Simulation summary

formula & system & theory & remark & average length of the stretching bonds [Å] \\
\hline
a-SiO₂ terminated by OH at an areal density of 4.1 nm⁻² & band of the antisymmetric C-H stretch of CH3 bonded to N (mixed with the antisymmetric C-H stretch of CH3 bonded to Si; the lower in wavenumber of 2 such; one mode per cell) at the reacting site before the step O-H* + O-SiMe2(NMe2)* → (O)2SiMe2* + HNMe2 (earlier: SiMe2(NMe2)2 binds at O-H and loses NMe2 as HNMe2), A_cell = 1.5 nm² & rev-vdW-DF2 & one small patch, and a learned potential made the glass & 1.101 \\
otherwise H-covered Si(001)-2×1 & band of the Si-H stretch of SiH bonded to Cl and two Si (one mode per cell) at the reacting site before the step Cl* + H* → HCl(g) (with one atom from each of two neighbouring top atoms that aren't dimerised (SiH-Cl and GeH-H); each site atom also has an outer H), 2.4 nm² cell & GGA-PBEsol & - & 1.511 \\